Calculated properties

An ordered monolayer of the thiol C10H5F17S (R-SH → RS* + ½ H2, R = 1H,1H,2H,2H-perfluorodecyl) on bare Ir(111) surface was studied in optB88-vdW on rev-vdW-DF2 geometries (remark: this kind of calculation missed its lab check), where its packing density with the lowest energy per molecule (out of 2.24, 2.62 and 3.14) equals 2.62 molecules/nm².